First-principles data

compound  symmetry  system  functional  remark  result  experimental value
B2NP  P3m1  biaxially strained by +2% in the (11-20) plane, cell otherwise fixed  DFT-PBE  -  average nearest-neighbor distance ⟨d_NN⟩ 1.716 Å; minimum first-shell distance around P 1.868 Å; distance from P to its farthest first-shell neighbor 2.024 Å  -
SnSe2  -  2D form  DFT (r2SCAN)  -  IP 6.36 eV  -
Y2O3  R-3c  biaxial ε_∥ = +1.5%, (0001) plane  PET-OMAD-S (machine-learned potential)  -  E_strain 6.976 meV per atom; mean in-plane stress (negative in compression) 4.928 GPa  -
wurtzite GaSb  -  -  DFT-PBEsol  -  mean atomic volume 28.5 Å^3/atom  -
PdSeTe  P3m1  -  LDA (VWN)  -  average DOS within approximately ±0.2 eV of the Fermi level 0.445 states/eV per atom; mean Fermi velocity ⟨v_F⟩ 6.303 10⁵ m/s  -
AuLuGe  P63mc  under uniaxial strain of -0.75% in the [11-20] direction  DFT-PBE  -  mean transverse strain ε_trans 0.288 %  -
AlFeBi2O6  R3  biaxial ε_∥ = +1%, (0001) plane  DFT (r2SCAN)  not the ground state; doubtful: two programs disagree under PBEsol  m_e* 2.63 m_e  -
SnRu2PbO6  P4/mmm  under an applied pressure of 4 GPa  DFT-PBEsol  -  mean atomic volume 11.9 Å^3/atom  -
zinc-blende CdTe  F-43m  -  WC  -  calculated minimum vertical band gap 0.612 eV  band gap = 1.5 eV (zinc blende)
Sc2In2AlN5  R3m  -  PET-OMat-S (machine-learned potential)  -  softest optical mode frequency at q = 0 (negative if unstable) 87.84 1/cm  -
Au2Y  I4/mmm  at the lattice parameters of ScAu2  AM05  -  average DOS within approximately ±0.2 eV of the Fermi level 0.329 states/eV per atom; mean Fermi velocity ⟨v_F⟩ 6.972 10⁵ m/s  -
NiCo2Fe3  P4/mmm  -  PET-OMat-S (machine-learned potential)  -  B_0 164 GPa  -
NbScP2Cl2  P-6m2  -  DFT-PBE  doubtful: it includes the strain energy of another functional's geometry  formation enthalpy -0.49 eV/atom  -
ordered GaTe0.25Se0.25S0.5  P3m1  biaxial ε_∥ = -3.6%, (0001) plane  PBE+D3(BJ)  doubtful  E_strain 24.53 meV per atom  -
Nb  Im-3m  -  DFT-PBE  -  cell length a 3.310 Å; crystal density 8.509 g/cm³; average nearest-neighbor distance ⟨d_NN⟩ 2.866 Å  a = 3.3 Å (293 K, X-ray diffraction), density = 8.58 g/cm³ (bcc)
Cd2ScKF8  Cm  under uniaxial strain of +1.5% in the [010] direction  hybrid DFT (HSE06)  -  calculated minimum vertical band gap 5.710 eV  -
Hg2SSe  Amm2  -  r²SCAN+rVV10  -  average DOS within approximately ±0.2 eV of the Fermi level 0.325 states/eV per atom; mean Fermi velocity ⟨v_F⟩ 6.062 10⁵ m/s  -
Ba2PbGeF12  C2/m  -  DFT (LDA)  doubtful: it includes the strain energy of another functional's geometry  formation enthalpy -3.11 eV/atom  -
ordered BaZr0.5Ti0.5O3  Fm-3m  biaxial ε_∥ = -1%, (001) plane  DFT (r2SCAN)  -  E_strain 3.111 meV per atom; mean in-plane stress (negative in compression) -3.710 GPa  -
ordered Hf0.5Ti0.5O2  P-4m2  -  DFT (r2SCAN)  -  mean atomic volume 10.4 Å^3/atom  -
Al6WNb  P4/mmm  -  DFT-PBE  doubtful: it includes the strain energy of another functional's geometry  formation enthalpy -0.26 eV/atom  -
GeSi3C3Sn  Pmm2  +3% uniaxial strain along [100]  DFT-PBE  doubtful  E_strain 9.217 meV per atom  -
Cu2NiCo  P4mm  -  MACE-MPA-0 (machine-learned potential)  without LO-TO splitting  highest Γ-point phonon frequency 249 1/cm  -
ordered Hf0.25Ti0.75O2  Cmmm  under uniaxial strain of -1% in the [100] direction  GFN1-xTB (tight binding)  -  mean atomic volume 9.6 Å^3/atom  -
Ti3Hf2SiCN3  Imm2  -  DFT-PBEsol  -  formation enthalpy -1.27 eV/atom  -
AlYN2  P3m1  -  DFT-PBEsol  without LO-TO splitting  highest Γ-point phonon frequency 705 1/cm  -
In5Ga3Te3Se5  Cm  -2% uniaxial strain along [010]  PBE+D3(BJ)  doubtful: the gap is so narrow that the bands may be inverted  harmonic mean of the directional hole effective masses 0.108 m_e  -
hexagonal Pd2Ge  -  biaxial ε_∥ = +3%, (0001) plane  DFT-PBE  -  average DOS within approximately ±0.2 eV of the Fermi level 0.246 states/eV per atom; E_strain 5.455 meV per atom; mean in-plane stress (negative in compression) 1.891 GPa  -
ordered Hf0.25Zr0.25Ti0.5O2  P2/m  -  MACE-MPA-0 (machine-learned potential)  -  mean atomic volume 10.3 Å^3/atom  -
RuMoN2  R-3m  at 2 GPa  DFT (r2SCAN)  -  cell length a 3.178 Å; lattice constant c 13.48 Å; crystal density 9.507 g/cm³; average nearest-neighbor distance ⟨d_NN⟩ 2.144 Å; minimum first-shell distance around Ru 2.136 Å; distance from Ru to its farthest first-shell neighbor 2.136 Å  -
Ga6P5As  P-4m2  +1% strain along [100], no Poisson relaxation  GLLB-SC  -  calculated band gap 2.25 eV  -
BiCo2Ti  Fm-3m  -  DFT (LDA)  -  magnetization M 0.21 μB per atom  -